First-principles data

- trigonal VWMn4 (space group P-3m1): DFT (r2SCAN) C33 468.3 GPa, C44 80.82 GPa, Poisson's ratio (Hill) 0.355, polycrystalline longitudinal sound velocity 6.322 km s⁻¹, transverse acoustic velocity v_T in polycrystalline form 2.995 km s⁻¹, θ_D from the mean sound velocity 440.2 K